orthorhombic W$_{3}$TaMo$_{2}$Al$_{2}$ (Pmm2, #25) by r²SCAN+SOC -> enthalpy of formation -0.17 eV/atom
monoclinic Ir$_{7}$NiGe$_{4}$ (C2/m, #12) by DFT (PBEsol) -> enthalpy of formation -0.12 eV/atom